First-principles data

DFT (r2SCAN) run on GaAl3P2Sb2 (P-4m2), -1% uniaxial strain along [001] finished: computed electronic band gap = 1.10 eV
DFT (PBEsol) run on Ga2S4Sb (I4/m), +0.8% (001) biaxial strain (remark: without LO-TO splitting) finished: highest Γ-point phonon frequency = 384 cm-1
optB86b-vdW run on AlGaHf (Imma) finished: density of states within about 0.2 eV of the Fermi energy = 0.324 states/eV per atom
hybrid DFT (HSE06) run on GaIn3S3Se (Pm), -3% (001) biaxial strain, out-of-plane dimension fixed finished: average distance from each atom to its closest neighbor = 2.466 Å, d_min(Ga–first shell) = 2.328 Å, longest Ga bond length in the first coordination shell = 2.670 Å